| formula | space group | case | functional | remark | result |
|---|---|---|---|---|---|
| Ti3CrAl2C2 | P3m1 | - | mBEEF | - | D(E) averaged from about 0.4 eV below to about 0.4 eV above EF 0.454 states/eV per atom |
| Sr2MgGa3Sn4 | P-4m2 | neutral tin monovacancy (VSn) (site 3 of 3), calculated in a cell of 30 atoms | DFT-PBEsol | doubtful: a label or description may not fit the structure that was computed | D(E) averaged from about 0.4 eV below to about 0.4 eV above EF 0.434 states/eV per atom |
| ScTa5Nb10C8 | Cm | dopants on mutually distant sites | HISS | - | D(E) averaged from about 0.4 eV below to about 0.4 eV above EF 0.248 states/eV per atom |
| Ir4Pt2Al3Co3 | I4/mmm | - | DFT-PBEsol | - | D(E) averaged from about 0.4 eV below to about 0.4 eV above EF 0.970 states/eV per atom; spin polarisation in the vicinity of the Fermi level -13.57 %; Hill-averaged shear modulus GH 110.7 GPa; isotropic Young's modulus in the Voigt–Reuss–Hill (VRH) scheme 289.9 GPa; maximum zone-centre vibrational frequency of the computational cell 356.0 1/cm; maximum local spin moment 1.669 Bohr magnetons |